Co_4 supported on CH3-passivated Si(111), every top-layer Si atom capped by a single CH3, lowest-energy structure found, unreacted with the surface by r2SCAN+rVV10 (remark: this method missed its lab check; may include a change of the surface itself; an atom lies within the surface; rests on an intact structure that is metastable against reacting with the surface) → cluster binding energy per atom with respect to atoms in vacuum (> 0 if bound) 3.03 eV, E_2 + E_2 − E_N (adsorbed clusters, N the total number of atoms) -1.67 eV
3-atom Sb nucleus on a substrate-free MoS2 monolayer with one S vacancy for every 16 top S sites, lowest-energy structure found, unreacted with the surface by rev-vdW-DF2 (remark: the same calculation in r2SCAN+rVV10 missed its lab check; a cluster changed between flat and heaped in this method; the flat form isn't level) → cluster binding energy per atom with respect to atoms in vacuum (> 0 if bound) 2.57 eV
clean TiN(100) surface with an adsorbed Sn_6 cluster, lowest-energy structure found, unreacted with the surface by PBEsol (remark: the same calculation in r2SCAN+rVV10 missed its lab check; a larger cell may hold a lower, longer shape; the program warned about an electronic state) → cluster binding energy per atom with respect to atoms in vacuum (> 0 if bound) 3.31 eV